Computed values

Within DFT-r2SCAN, Ga_W in a-W2C (unweighted average over sites) (remark: not checked against measurements; a learned potential made the glass; only 1 site gave a value; sites were chosen for an easy hop of the host's atom) is found to have a binding energy with an adjacent tungsten vacancy, positive when binding is favorable of -1.27 eV, an Em (hop into adjacent W vacancy) of 0.79 eV and a ΔQ relative to W self-diffusion (ΔEm − Eb, vacancy mechanism, Eb > 0 for attraction) of 1.04 eV. Within RPBE on r2SCAN geometries, Pd_W in a-W2C (unweighted average over sites) (remark: not checked against measurements; a learned potential made the glass; only 1 site gave a value; sites were chosen for an easy hop of the host's atom) is found to have a binding energy with an adjacent tungsten vacancy, positive when binding is favorable of -0.69 eV, an Em (hop into adjacent W vacancy) of 0.76 eV and a ΔQ relative to W self-diffusion (ΔEm − Eb, vacancy mechanism, Eb > 0 for attraction) of 0.48 eV. B_W in a-W2C (unweighted average over sites) was studied in DFT-r2SCAN (remark: not checked against measurements; a learned potential made the glass; some hops differ from the host atom's; only 1 site gave a value; sites were chosen for an easy hop of the host's atom), where its binding energy with an adjacent tungsten vacancy, positive when binding is favorable equals -1.29 eV and its ΔQ relative to W self-diffusion (ΔEm − Eb, vacancy mechanism, Eb > 0 for attraction) equals 1.72 eV. Within RPBE on r2SCAN geometries, La_W in a-WN (unweighted average over sites) (remark: not checked against measurements; a learned potential made the glass; only 1 site gave a value; sites were chosen for an easy hop of the host's atom) is found to have a binding energy with an adjacent tungsten vacancy, positive when binding is favorable of 0.01 eV.